| formula | space group | case | method | remark | result |
|---|---|---|---|---|---|
| orthorhombic CoNi₂Cu₂ | Imm2 | - | MACE-MPA-0 (machine-learned potential) | - | atomic volume 11.3 Å³/atom |
| Pd8AuGe2 | C2/m | - | DFT-HSE06 | doubtful: it includes the strain energy of another functional's geometry | formation energy from the elements -0.46 eV/atom |
| rhombohedral ZnCdSe₂ | R3m | - | PET-OMat-S+D3(BJ) (machine-learned potential) | - | atomic volume 25.6 Å³/atom |
| orthorhombic CTe₂ (carbon ditelluride) | Pbcn | (001) biaxial strain, ε = +1.2% | HSE06+D3 | - | maximum distance from Te to its first-shell neighbors 1.895 Å |
| Ta4Co7Ag | R-3m | -2% uniaxial strain along [1-100] | DFT-r2SCAN | - | magnetic moment per atom 0.93 Bohr magnetons per atom |
| tetragonal CsAgC₂ | P4₂/mmc | - | DFT (LDA) | doubtful: it relaxed to a cell whose proportions differ from the given one's by over 8% | formation energy from the elements 0.48 eV/atom |
| trigonal MgCdHg₂Se₄ | P3m1 | P3m1-ordered, unlike-pair fraction 30% | SCAN+rVV10 | doubtful: it includes the strain energy of another functional's geometry | formation energy from the elements -0.60 eV/atom |
| La2MnAlSe6 | Fm-3m | - | DFT-HSE06 | - | max. atomic spin moment m_s 4.097 μB |
| orthorhombic BaGa₂O₄ (barium gallate) | Pnma | - | GW (G0W0 from PBE) | - | computed min. direct gap 3.670 eV |
| Fe5Pt4Ni | Pmmm | +3.6% biaxial strain in the (001) plane, other dimensions held | EAM (force field) | - | strain energy 39.51 meV/atom; average in-plane stress (tensile positive) 13.24 GPa |
| HgGaCl4 | P-1 | - | evGW@r²SCAN | - | computed band gap 5.85 eV |
| monoclinic Sc₆As₄SeS | C2 | - | DFT-r2SCAN | - | formation energy from the elements -1.78 eV/atom |